DFT results

Q: What does GGA-PBEsol give for Ba3SrMn2O6 (No. 5) (in the unit cell of Ba3SrCu2O6)?
A: The magnetic moment is 0.58 Bohr magnetons per atom.